Relaxed structures from a DFT study of these cases:
- W on Zn's site with added H near the interface of amorphous HfO2 on amorphous InGaZn4O7
- W on Zn's site near the interface of amorphous HfO2 on amorphous InGaZn4O7

They can include metastable forms and reference structures, such as a clean host or a free molecule. Learned potentials proposed many of the starting structures, and made any amorphous part.

A periodic cell (Ga11Hf40In11O157WZn43, charge +4), relaxed in HSE06:
263
Lattice="11 0 0 0 11 0 0 0 26.5684" pbc="T T T"
O 4.357 8.617 0.114
O 10.972 7.065 0.521
O 2.936 6.486 0.636
In 1.686 2.392 0.794
O 6.748 8.969 0.886
O 9.777 9.457 0.883
Zn 5.768 1.724 0.978
Zn 7.329 7.063 1.066
Zn 0.266 10.729 1.089
O 6.183 5.48 1.326
O 1.414 4.356 1.39
Zn 2.857 8.36 1.443
In 8.046 10.437 1.523
O 1.871 9.91 1.808
O 5.191 0.004 1.86
Zn 4.452 6.076 1.885
O 0.02 1.53 2.017
Zn 10.197 7.838 2.14
O 8.011 1.221 2.529
O 2.756 1.809 2.479
O 5.667 2.879 2.506
Zn 3.348 10.949 2.507
O 8.989 4.019 2.59
Zn 7.012 4.227 2.594
Zn 5.617 9.112 2.619
O 8.466 7.112 2.729
Ga 9.466 2.287 2.751
O 4.269 7.799 2.89
Zn 1.556 5.039 3.15
Zn 6.259 0.877 3.488
O 3.587 5.321 3.507
In 3.919 3.181 3.597
O 0.143 6.348 3.618
O 7.138 9.888 3.584
Zn 1.09 1.761 3.744
O 10.234 9.041 3.984
In 9.115 5.541 4.06
Zn 8.22 8.464 4.252
O 1.871 3.435 4.393
O 10.065 1.829 4.496
O 7.172 4.718 4.543
O 3.904 10.587 4.474
Ga 3.67 6.936 4.555
O 2.177 8.165 4.567
Ga 0.385 7.782 4.743
Zn 10.115 10.869 4.691
O 5.25 2.027 4.865
O 1.17 0.157 5.179
Ga 2.53 9.804 5.304
Zn 6.479 3.275 5.599
O 8.285 7.078 5.642
O 5.102 7.358 5.668
Zn 1.112 4.486 5.844
O 10.123 4.835 5.851
Zn 6.545 6.037 5.892
Zn 4.476 0.717 5.981
Zn 9.637 2.931 6.089
O 2.505 5.877 6.091
O 9.169 10.616 6.371
O 0.168 7.77 6.586
Zn 5.827 8.823 6.606
Ga 1.261 1.142 6.75
O 6.118 10.742 6.709
O 5.505 4.55 6.85
O 7.86 2.386 6.861
O 0.493 2.765 6.949
Ga 7.822 0.525 7.127
O 2.792 9.226 7.08
O 3.03 0.985 7.323
In 9.495 6.407 7.286
Zn 2.047 7.386 7.327
Zn 10.276 9.412 7.345
Zn 3.775 5.145 7.407
O 0.64 10.861 8.03
O 7.779 5.429 8.144
O 6.344 8.27 8.438
Zn 5.584 0.356 8.543
In 6.638 3.686 8.463
Ga 2.626 10.395 8.523
O 5.281 2.176 8.606
O 9.364 8.214 8.6
Zn 0.667 3.768 8.678
O 10.789 5.5 8.736
O 3.362 6.754 8.71
O 2.63 4.065 8.792
O 7.609 0.26 9
Zn 3.418 2.321 9.09
Zn 4.471 8.19 9.304
O 4.338 10.152 9.366
In 6.782 6.503 9.608
Ga 0.478 0.757 9.706
O 10.954 2.452 9.869
O 1.77 8.803 9.946
O 2.312 0.646 9.953
O 5.308 5.035 10.024
In 7.11 9.49 10.099
In 10.346 8.762 10.274
In 3.22 5.39 10.353
Ga 10.236 5.821 10.411
O 7.275 3.267 10.537
O 10.26 10.767 10.551
Zn 7.646 1.401 10.709
O 8.438 6.242 10.899
O 5.805 7.995 10.905
O 3.932 2.362 11.117
O 0.316 7.158 11.207
In 4.114 0.269 11.327
O 6.305 0.058 11.366
Zn 5.472 3.547 11.378
O 8.586 9.015 11.504
Zn 8.345 4.395 11.698
O 10.347 4.516 11.681
W 2.004 8.399 11.732
Zn 10.565 2.579 11.753
O 3.413 6.985 11.777
O 3.615 9.337 12.026
O 2.203 4.658 12.089
O 8.881 1.61 12.334
Zn 2.457 2.687 12.31
O 1.138 9.814 12.306
Zn 9.384 10.699 12.3
Zn 8.154 7.436 12.592
Ga 4.912 7.883 12.585
O 0.837 1.856 13.029
Zn 0.526 5.551 12.976
O 5.077 4.066 13.223
Zn 6.35 0.065 13.362
O 4.386 0.624 13.422
O 6.384 7.033 13.39
O 1.484 7.471 13.419
O 8.187 4.267 13.597
Zn 3.337 4.893 13.723
O 9.506 6.796 13.822
Zn 0.855 0.021 13.946
Ga 8.382 2.466 14.005
Zn 6.42 5.111 14.048
O 10.049 10.048 13.969
O 6.675 1.863 14.102
O 2.868 2.94 14.3
Zn 10.729 8.204 14.264
O 7.123 9.616 14.325
O 4.445 8.366 14.452
O 10.985 4.531 14.593
Hf 4.81 2.355 14.758
Zn 3.975 10.361 14.868
Hf 0.921 2.764 15.035
O 2.092 9.844 14.972
O 9.666 2.018 15.235
Hf 9.251 5.38 15.314
Hf 2.494 7.781 15.346
O 2.988 5.814 15.374
Hf 6.444 7.896 15.497
O 7.218 5.985 15.611
Hf 8.724 10.161 15.551
O 0.97 0.953 15.761
O 5.019 3.905 16.028
O 0.598 7.685 15.979
O 4.721 0.826 16.109
O 8.146 3.876 16.225
O 8.403 8.309 16.172
O 7.658 0.564 16.502
O 10.369 9.867 16.66
O 1.786 3.431 16.754
O 5.271 6.682 16.919
O 5.816 9.21 16.928
Hf 1.376 10.363 16.998
O 9.722 6.019 17.139
O 2.93 8.814 17.057
Hf 8.8 2.203 17.221
Hf 3.312 4.771 17.171
Hf 6.585 4.796 17.378
Hf 10.264 7.934 17.568
Hf 5.864 0.163 17.681
O 10.223 3.536 18.092
O 2.022 0.784 18.177
Hf 4.452 8.005 18.169
O 10.18 1.009 18.26
O 7.253 2.94 18.307
O 2.944 6.365 18.366
Hf 0.91 2.366 18.501
O 4.854 4.37 18.473
O 0.634 9.213 18.634
O 7.618 5.907 18.748
O 8.866 8.685 18.93
O 4.693 9.984 18.924
O 7.458 0.323 18.996
O 2.29 3.908 19.147
O 5.126 1.571 19.205
Hf 9.511 5.157 19.199
O 0.149 6.684 19.179
Hf 9.292 10.671 19.589
O 5.583 7.5 19.817
Hf 4.17 3.323 20.069
Hf 1.751 5.706 20.127
Hf 7.163 2.062 20.291
Hf 7.642 7.724 20.254
O 8.593 3.687 20.414
O 0.569 2.078 20.48
Hf 1.135 8.935 20.519
Hf 4.359 0.069 20.554
O 2.408 10.445 20.655
O 8.928 1.195 20.834
O 10.876 4.706 20.77
O 2.656 7.571 20.757
O 8.911 6.427 20.944
O 10.813 10.414 21.016
O 3.324 1.783 21.116
O 5.88 3.491 21.087
O 3.46 4.939 21.24
O 8.292 9.575 21.263
O 6.146 0.591 21.438
Hf 9.967 2.797 21.568
Hf 4.675 7.426 21.691
O 4.73 9.49 21.842
Hf 1.56 0.901 21.851
O 10.935 7.938 22.008
O 6.702 8 22.14
O 1.346 5.858 22.343
Hf 10.132 5.926 22.496
Hf 6.619 10.054 22.645
O 7.799 2.555 22.717
O 5.712 5.928 22.66
O 1.58 3.034 22.856
O 1.442 9.679 22.933
Hf 9.92 9.875 22.867
O 10.802 1.125 22.997
Hf 6.465 4.101 22.967
Hf 2.776 4.507 23.141
O 10.22 3.945 23.237
O 3.569 7.397 23.381
Hf 1.527 7.654 23.419
O 8.214 5.487 23.463
O 4.54 3.473 23.562
O 8.273 10.868 23.596
O 2.574 0.821 23.654
O 8.86 8.245 23.746
Hf 7.096 7.112 24.081
O 5.712 0.648 24.257
O 10.945 6.724 24.442
Hf 0.338 2.503 24.547
O 6.079 8.963 24.479
Hf 7.701 1.53 24.59
Hf 4.038 1.829 24.753
O 2.426 5.676 24.806
O 10.744 9.708 24.77
Zn 9.009 4.202 24.944
Hf 1.826 10.418 24.904
O 7.063 3.565 24.983
O 9.44 2.094 25.223
O 2.105 8.436 25.247
O 5.589 6.192 25.27
O 2.249 2.919 25.395
Hf 3.857 7.159 25.445
Hf 9.878 8.078 25.619
O 10.845 4.169 25.734
O 3.656 0.038 25.826
O 8.189 7.029 25.892
O 0.859 0.837 26.034
Hf 5.528 10.12 26.045
Zn 5.803 4.452 26.224
O 4.768 2.792 26.344
Hf 1.086 5.573 26.389
O 7.086 0.555 26.453

A periodic cell (Ga11Hf40In11O157WZn43, charge +3, net moment 1 μB), relaxed in HSE06:
263
Lattice="11 0 0 0 11 0 0 0 26.5684" pbc="T T T"
O 4.351 8.615 0.112
O 10.965 7.066 0.516
O 2.932 6.483 0.632
In 1.681 2.395 0.793
O 6.746 8.967 0.882
O 9.773 9.458 0.869
Zn 5.782 1.727 0.978
Zn 7.328 7.065 1.072
Zn 0.258 10.733 1.088
O 6.181 5.481 1.318
O 1.405 4.359 1.387
Zn 2.86 8.357 1.459
In 8.046 10.434 1.526
O 1.874 9.918 1.775
O 5.189 10.996 1.824
Zn 4.452 6.073 1.89
O 0.016 1.535 2.003
Zn 10.2 7.837 2.148
O 8.003 1.235 2.503
O 2.756 1.813 2.469
O 5.662 2.884 2.496
Zn 3.348 10.955 2.494
O 8.988 4.028 2.577
Zn 7.008 4.229 2.594
Zn 5.612 9.115 2.63
Ga 9.462 2.295 2.745
O 8.459 7.121 2.724
O 4.267 7.798 2.883
Zn 1.548 5.04 3.152
Zn 6.267 0.883 3.487
O 3.581 5.319 3.496
In 3.917 3.182 3.604
O 0.138 6.358 3.6
O 7.142 9.899 3.568
Zn 1.087 1.764 3.74
O 10.235 9.042 3.965
In 9.109 5.546 4.06
Zn 8.22 8.474 4.26
O 1.866 3.438 4.386
O 3.908 10.584 4.446
O 10.063 1.833 4.483
O 7.166 4.72 4.534
O 2.173 8.169 4.541
Ga 3.66 6.926 4.564
Ga 0.384 7.783 4.74
Zn 10.123 10.87 4.686
O 5.257 2.023 4.853
O 1.175 0.163 5.158
Ga 2.534 9.804 5.287
Zn 6.483 3.274 5.6
O 8.283 7.08 5.635
O 5.106 7.357 5.649
Zn 1.118 4.49 5.847
O 10.128 4.843 5.842
Zn 6.543 6.034 5.897
Zn 4.491 0.702 5.966
Zn 9.639 2.939 6.084
O 2.516 5.886 6.077
O 9.169 10.598 6.351
O 0.171 7.769 6.581
Zn 5.844 8.812 6.602
Ga 1.266 1.149 6.733
O 6.127 10.739 6.694
O 7.866 2.386 6.849
O 0.493 2.77 6.94
O 5.506 4.544 6.85
Ga 7.832 0.522 7.113
O 2.792 9.226 7.062
O 3.038 0.988 7.297
In 9.495 6.408 7.289
Zn 2.043 7.386 7.33
Zn 10.279 9.413 7.348
Zn 3.777 5.144 7.41
O 0.646 10.864 8.013
O 7.789 5.418 8.143
O 6.349 8.257 8.431
Zn 5.603 0.345 8.537
In 6.653 3.67 8.459
Ga 2.647 10.417 8.49
O 5.286 2.166 8.624
O 9.364 8.219 8.605
Zn 0.668 3.768 8.674
O 10.803 5.507 8.74
O 3.356 6.757 8.709
O 2.631 4.064 8.787
O 7.627 0.259 8.99
Zn 3.424 2.325 9.094
Zn 4.484 8.189 9.289
O 4.338 10.149 9.355
In 6.78 6.489 9.607
Ga 0.482 0.752 9.69
O 2.317 0.646 9.936
O 10.954 2.448 9.863
O 5.299 5.031 10.04
O 1.765 8.784 9.97
In 7.142 9.475 10.086
In 10.357 8.749 10.28
In 3.215 5.393 10.354
Ga 10.24 5.815 10.415
O 7.275 3.261 10.549
O 10.278 10.761 10.555
Zn 7.656 1.395 10.694
O 8.441 6.237 10.908
O 5.807 7.999 10.906
O 3.929 2.356 11.129
O 0.322 7.138 11.243
In 4.129 0.263 11.312
O 6.318 0.049 11.364
Zn 5.468 3.542 11.376
O 8.603 9.011 11.521
Zn 10.569 2.57 11.744
Zn 8.347 4.389 11.697
O 10.348 4.506 11.688
W 2.008 8.395 11.745
O 3.411 6.98 11.805
O 3.618 9.34 12.043
O 2.204 4.654 12.103
O 8.889 1.607 12.341
Zn 2.457 2.682 12.315
O 1.136 9.806 12.325
Zn 9.392 10.695 12.299
Zn 8.155 7.428 12.586
Ga 4.917 7.89 12.579
O 0.834 1.856 13.042
Zn 0.536 5.547 12.968
O 5.082 4.057 13.24
Zn 6.361 0.066 13.349
O 4.396 0.628 13.425
O 6.384 7.04 13.4
O 1.486 7.472 13.448
O 8.195 4.268 13.607
Zn 3.342 4.894 13.724
O 9.492 6.806 13.847
Zn 0.858 0.021 13.949
Ga 8.389 2.462 13.996
Zn 6.427 5.118 14.038
O 10.049 10.054 13.984
O 6.686 1.857 14.121
O 2.869 2.937 14.312
Zn 10.732 8.205 14.261
O 7.113 9.62 14.344
O 4.446 8.367 14.468
O 10.992 4.539 14.602
Hf 4.815 2.353 14.756
Zn 3.983 10.363 14.861
Hf 0.919 2.765 15.035
O 2.099 9.854 14.986
O 9.666 2.037 15.244
Hf 9.252 5.378 15.313
Hf 2.497 7.782 15.346
O 2.99 5.814 15.384
Hf 6.441 7.896 15.499
O 7.213 5.986 15.616
Hf 8.719 10.161 15.555
O 0.961 0.958 15.775
O 5.013 3.898 16.044
O 0.6 7.706 15.994
O 4.724 0.827 16.117
O 8.14 3.885 16.242
O 8.4 8.312 16.188
O 7.662 0.565 16.516
O 10.358 9.878 16.679
O 1.784 3.431 16.762
O 5.269 6.679 16.927
O 5.816 9.207 16.94
Hf 1.372 10.359 16.998
O 9.722 6.021 17.141
O 2.927 8.811 17.068
Hf 8.797 2.209 17.222
Hf 3.313 4.767 17.172
Hf 6.58 4.8 17.379
Hf 10.258 7.937 17.568
Hf 5.862 0.161 17.684
O 10.223 3.54 18.097
O 2.018 0.777 18.184
Hf 4.449 8.006 18.172
O 10.172 1.016 18.271
O 7.248 2.935 18.314
O 2.941 6.359 18.375
Hf 0.908 2.363 18.498
O 4.852 4.374 18.485
O 0.631 9.211 18.639
O 7.616 5.91 18.754
O 8.863 8.685 18.94
O 4.688 9.985 18.93
O 7.449 0.315 19.01
O 5.121 1.571 19.211
O 2.287 3.902 19.154
Hf 9.509 5.16 19.198
O 0.145 6.684 19.184
Hf 9.288 10.672 19.589
O 5.58 7.502 19.822
Hf 4.167 3.322 20.073
Hf 1.751 5.705 20.126
Hf 7.16 2.061 20.296
Hf 7.638 7.725 20.259
O 8.59 3.688 20.416
O 0.568 2.078 20.48
Hf 1.131 8.934 20.521
Hf 4.356 0.069 20.558
O 2.405 10.443 20.655
O 8.926 1.195 20.838
O 10.872 4.705 20.771
O 2.653 7.571 20.758
O 8.907 6.427 20.947
O 10.81 10.414 21.018
O 3.321 1.781 21.121
O 5.876 3.491 21.09
O 3.456 4.939 21.243
O 8.29 9.576 21.27
O 6.141 0.592 21.444
Hf 9.966 2.799 21.566
Hf 4.671 7.427 21.694
Hf 1.555 0.899 21.849
O 4.724 9.492 21.848
O 10.93 7.94 22.01
O 6.697 8.004 22.145
O 1.341 5.859 22.343
Hf 10.129 5.925 22.497
O 7.791 2.557 22.715
O 5.71 5.929 22.654
Hf 6.613 10.056 22.655
O 1.573 3.035 22.855
O 1.444 9.677 22.932
Hf 9.913 9.876 22.866
O 10.797 1.125 22.995
Hf 6.462 4.103 22.969
Hf 2.77 4.507 23.143
O 10.214 3.946 23.234
O 3.564 7.393 23.381
Hf 1.521 7.654 23.421
O 8.209 5.489 23.464
O 4.535 3.474 23.561
O 8.271 10.873 23.597
O 2.565 0.823 23.653
O 8.851 8.251 23.748
Hf 7.09 7.115 24.084
O 5.708 0.649 24.251
O 10.936 6.725 24.438
Hf 0.338 2.499 24.547
O 6.078 8.966 24.485
Hf 7.697 1.531 24.594
Hf 4.035 1.828 24.751
O 2.416 5.677 24.803
O 10.743 9.705 24.765
Zn 9.008 4.204 24.943
Hf 1.823 10.417 24.906
O 7.063 3.568 24.983
O 9.437 2.097 25.218
O 2.1 8.433 25.245
O 5.581 6.188 25.262
O 2.25 2.921 25.392
Hf 3.851 7.158 25.448
Hf 9.87 8.081 25.623
O 10.845 4.169 25.727
O 3.65 0.037 25.819
O 8.184 7.025 25.89
O 0.852 0.842 26.02
Hf 5.523 10.122 26.061
Zn 5.803 4.452 26.227
O 4.776 2.786 26.334
O 7.093 0.553 26.443
Hf 1.082 5.575 26.392

A periodic cell (Ga11HHf40In11O157WZn43, charge +4, net moment 1 μB), relaxed in r2SCAN:
264
Lattice="11 0 0 0 11 0 0 0 26.5684" pbc="T T T"
O 4.346 8.662 0.193
O 10.994 7.14 0.535
O 2.935 6.493 0.671
In 1.593 2.483 0.82
O 9.726 9.493 0.873
O 6.744 8.924 0.953
Zn 0.176 10.778 1.01
Zn 7.344 7.082 1.092
O 6.194 5.497 1.336
Zn 6 1.801 1.443
O 1.366 4.435 1.409
Zn 2.786 8.346 1.457
O 5.256 10.998 1.524
O 1.817 9.938 1.634
In 7.987 10.46 1.587
Zn 4.444 6.016 1.911
Zn 3.384 0.017 2.022
O 10.973 1.539 1.991
Zn 10.211 7.945 2.127
O 7.886 1.39 2.299
O 2.729 1.803 2.427
O 9.046 4.078 2.494
Zn 5.492 9.133 2.538
Zn 7.075 4.326 2.59
Ga 9.401 2.31 2.678
O 8.491 7.196 2.741
O 5.668 3.059 2.884
O 4.185 7.754 2.878
Zn 1.588 5.102 3.156
O 3.578 5.3 3.532
O 0.247 6.476 3.529
O 7.099 9.891 3.602
Zn 1.056 1.727 3.694
In 3.797 3.115 3.708
O 10.314 9.128 3.868
O 4.116 10.438 3.854
In 9.206 5.614 3.963
Zn 8.233 8.539 4.344
Zn 5.869 0.191 4.379
O 9.995 1.785 4.446
O 1.772 3.425 4.351
Ga 3.683 6.946 4.545
O 7.336 4.689 4.551
Ga 0.474 7.906 4.652
Zn 10.134 10.875 4.651
O 2.277 8.312 4.886
O 4.949 1.854 5.098
Zn 6.362 3.17 5.144
Ga 2.852 10.069 5.06
O 1.367 0.283 5.172
O 8.284 7.098 5.613
O 10.135 4.853 5.72
O 5.14 7.318 5.658
Zn 1.089 4.497 5.818
Zn 6.604 6.006 5.826
Zn 9.573 2.994 5.979
O 2.471 5.888 5.958
O 9.126 10.289 6.208
O 0.072 7.681 6.426
O 6.286 10.739 6.444
O 5.503 4.416 6.587
Zn 5.595 8.924 6.576
Zn 4.582 0.955 6.742
O 7.875 2.296 6.705
O 3.736 9.999 6.708
Ga 1.119 1.237 6.768
O 0.413 2.897 6.902
Ga 7.932 0.433 6.963
Zn 3.861 5.176 7.116
Zn 2.05 7.411 7.113
In 9.519 6.363 7.169
Zn 10.5 9.37 7.286
O 2.703 1.173 7.751
O 0.095 0.183 7.89
O 7.775 5.371 7.993
In 6.655 3.518 8.147
O 1.62 8.939 8.213
O 5.264 1.913 8.347
O 3.668 6.902 8.291
Ga 2.795 10.366 8.379
O 6.585 8.304 8.51
O 2.647 4.223 8.556
Zn 0.703 3.756 8.669
O 10.725 5.423 8.672
O 9.794 8.107 8.811
O 7.881 0.19 8.879
Zn 3.479 2.546 8.986
Zn 5.92 0.272 9.125
Zn 4.66 8.301 9.195
In 6.668 6.348 9.442
O 4.367 10.16 9.378
O 5.311 4.678 9.621
In 8.225 9.217 9.568
Ga 0.407 0.606 9.655
O 0.408 2.355 9.977
In 3.468 5.645 9.961
In 0.639 8.741 10.009
O 7.226 3.094 10.233
O 1.997 10.773 10.2
Ga 10.02 5.845 10.264
O 10.309 10.309 10.473
Zn 7.797 1.325 10.637
O 5.152 7.148 10.716
O 3.672 2.303 10.928
O 8.27 6.259 10.868
O 2.451 8.118 11.044
O 6.119 0.444 11.134
O 0.276 6.954 11.139
Zn 5.385 3.359 11.168
In 3.958 0.164 11.303
Zn 8.061 4.268 11.44
O 10.049 4.348 11.383
H 3.049 8.751 11.492
Zn 10.677 2.523 11.726
O 7.962 9.181 11.654
O 9.033 1.423 12.137
Zn 9.404 10.449 12.172
W 1.777 6.616 12.325
O 4.568 9.449 12.425
Zn 2.601 2.398 12.534
Ga 4.997 7.679 12.486
Zn 8.094 7.449 12.568
O 1.283 4.996 12.792
O 3.561 6.453 12.823
Zn 6.467 10.404 12.765
O 5.229 3.929 13.006
O 0.812 1.976 13.19
Zn 10.139 4.939 13.207
O 3.797 0.893 13.332
O 8.186 4 13.366
O 6.375 6.982 13.455
O 1.361 7.823 13.584
Ga 8.269 2.171 13.74
O 6.595 1.455 13.793
O 9.445 6.694 13.781
O 10.112 10.04 13.873
Zn 6.576 4.928 14.076
Zn 0.623 0.271 14.239
Zn 3.918 4.966 14.246
O 2.971 3.236 14.317
O 7.109 9.563 14.393
Zn 10.482 8.217 14.473
Hf 4.926 2.186 14.583
Zn 3.948 10.368 14.635
O 4.388 8.43 14.921
O 10.646 4.484 15.007
O 9.258 1.504 15.118
Hf 1.124 3.127 15.132
O 1.982 10.068 15.101
Hf 6.379 7.935 15.544
Hf 2.42 7.992 15.536
Hf 8.708 10.292 15.504
O 5.314 3.943 15.634
O 2.905 6 15.579
O 7.183 6.028 15.664
Hf 9.225 5.787 15.784
O 0.851 1.355 15.914
O 4.78 0.777 16.02
O 0.457 7.537 16.033
O 8.636 8.193 16.002
O 8.292 4.03 16.282
O 10.423 9.963 16.537
O 7.621 0.474 16.665
O 1.802 3.714 16.892
O 5.137 6.569 17.037
Hf 8.811 2.229 17.133
O 5.973 9.14 17.116
Hf 1.325 10.685 17.131
Hf 6.515 4.707 17.332
O 2.705 8.921 17.294
Hf 3.253 5.084 17.4
O 9.785 6.197 17.618
Hf 5.865 0.198 17.743
Hf 10.389 8.148 17.732
O 10.158 1.091 18.231
O 7.215 2.825 18.218
O 10.13 3.6 18.164
Hf 4.469 8.091 18.238
O 2.065 1.082 18.258
O 4.764 4.169 18.323
Hf 0.855 2.6 18.617
O 7.429 5.774 18.733
O 3.011 6.549 18.677
O 0.386 9.713 18.753
O 8.809 8.764 18.885
O 4.607 10.05 18.935
O 7.388 0.23 19.128
O 5.114 1.587 19.26
O 2.231 4.096 19.296
Hf 9.255 5.116 19.355
O 0.494 7.268 19.393
Hf 9.351 10.722 19.595
O 5.571 7.599 19.862
Hf 4.134 3.359 20.115
Hf 7.102 1.999 20.318
Hf 1.708 5.849 20.348
Hf 7.611 7.913 20.33
O 8.475 3.664 20.474
Hf 4.312 0.096 20.603
O 0.504 2.182 20.556
Hf 1.069 8.97 20.557
O 2.366 10.524 20.652
O 8.908 1.211 20.837
O 10.801 4.916 20.753
O 8.838 6.529 20.937
O 3.297 1.855 21.144
O 5.849 3.506 21.098
O 2.596 7.681 21.105
O 10.783 10.47 21.12
O 3.528 5.062 21.314
O 8.294 9.605 21.291
O 6.085 0.651 21.538
Hf 9.865 2.795 21.691
Hf 4.671 7.409 21.755
Hf 1.542 0.953 21.901
O 4.695 9.521 21.87
O 10.919 7.984 22.07
O 6.671 8.056 22.212
O 1.338 5.849 22.444
Hf 10.091 6.038 22.583
O 7.849 2.57 22.732
O 5.746 5.928 22.704
Hf 6.528 10.107 22.768
O 1.628 3.098 22.905
Hf 9.894 9.89 22.924
O 10.776 1.227 23.021
Hf 6.499 4.093 22.994
O 1.441 9.745 22.972
Hf 2.851 4.537 23.223
O 10.243 4.027 23.257
Hf 1.613 7.707 23.405
O 8.22 5.509 23.47
O 3.662 7.432 23.478
O 8.259 10.902 23.591
O 2.572 0.887 23.703
O 4.596 3.473 23.65
O 8.879 8.214 23.751
Hf 7.074 7.122 24.134
O 5.694 0.621 24.302
O 10.991 6.777 24.479
Hf 0.401 2.551 24.572
O 6.068 8.94 24.551
Hf 7.735 1.514 24.704
O 2.477 5.711 24.846
O 10.716 9.774 24.818
Hf 4.07 1.872 24.908
Hf 1.822 10.456 24.943
O 7.117 3.583 24.998
Zn 9.044 4.221 24.975
O 9.483 2.147 25.226
O 5.602 6.165 25.327
O 2.126 8.467 25.254
O 2.348 2.987 25.461
Hf 3.908 7.203 25.52
Hf 9.873 8.116 25.652
O 10.898 4.194 25.752
O 3.607 0.075 25.883
O 8.21 7.011 25.914
O 0.842 0.929 26.016
Hf 5.535 10.203 26.119
O 7.284 0.38 26.339
Zn 5.856 4.413 26.264
Hf 1.1 5.655 26.392
O 5.026 2.647 26.504
